Simulation summary

Y4CuIn (space group C2/c) by r2SCAN => formation enthalpy -0.2 eV/atom
Cu2Fe2Br7 (space group C2/c) by r2SCAN+U+rVV10 => formation enthalpy -0.5 eV/atom
CrCo2B4 (space group Immm) by r2SCAN => formation enthalpy -0.3 eV/atom
Zr4Rh3Ir (space group I4/mmm) by r2SCAN => formation enthalpy -0.8 eV/atom
Y2Ni2Ir (space group C2/c) by r2SCAN => formation enthalpy -0.5 eV/atom
Cs3Rb2NpF9 (space group P-3m1) by r2SCAN => formation enthalpy -3.3 eV/atom
BaIrZnIn2 (space group P4/mmm) by r2SCAN => formation enthalpy -0.4 eV/atom
Ba3Fe2GaO9 (space group P-3m1) by r2SCAN+U => formation enthalpy -2.2 eV/atom
Sc4SiSe3 (space group P2/c) by r2SCAN => formation enthalpy -1.6 eV/atom
La2IrBr (space group R-3m) by r2SCAN+rVV10 => formation enthalpy -1.4 eV/atom
KPdF4 (space group Cmcm) by r2SCAN => formation enthalpy -2.1 eV/atom
NaSb(CO3)(SO4) (space group P21) by r2SCAN => formation enthalpy -1.5 eV/atom
Ti3PdAl2C (space group Fd-3m) by r2SCAN => formation enthalpy -0.8 eV/atom
BaZnSb2 (space group Pnma) by r2SCAN+rVV10 => formation enthalpy -0.8 eV/atom
Ni6ZnAl3 (space group P21/m) by r2SCAN => formation enthalpy -0.5 eV/atom
La2Pd5Ga5 (space group Pmmm) by r2SCAN => formation enthalpy -0.8 eV/atom
Li3Cd2Cl7 (space group Cmc21) by r2SCAN => formation enthalpy -1.7 eV/atom
Sc2NiPd (space group P4/mmm) by r2SCAN => formation enthalpy -0.7 eV/atom
YSc2Al (space group P4/mmm) by r2SCAN => formation enthalpy -0.2 eV/atom
Rb2UTa3O12 (space group R-3m) by r2SCAN => formation enthalpy -2.9 eV/atom
TiIrPd (space group Cmcm) by r2SCAN => formation enthalpy -0.7 eV/atom
Y3Sc2Ru2 (space group C2/m) by r2SCAN => formation enthalpy -0.3 eV/atom
Cs2K3NpS6 (space group C2/m) by r2SCAN+rVV10 => formation enthalpy -1.3 eV/atom
K2WF6 (space group C2/m) by r2SCAN+U => formation enthalpy -3.0 eV/atom